Q: What does HSE give for interstitial H in BN (space group F-43m) (charge 0, spin 1/2, about C3v symmetry, nucleus: B with 4 N at 1.56 to 1.58 Å, 2.59 Å from the atom with the most spin, mean of 6 alike) (remark: in a test radical the isotropic part was over 25% off the all-electron value)?
A: The ¹¹B Fermi contact term A_iso is 4.11 MHz and the b(¹¹B) (A∥ = a + 2b) is 0.95 MHz.